| crystal | case | theory | theoretical bandgap [eV] |
|---|---|---|---|
| gallium(III) oxide | (100)-cut slab, thickness: approx. 12 Å | PBE | 2.45 |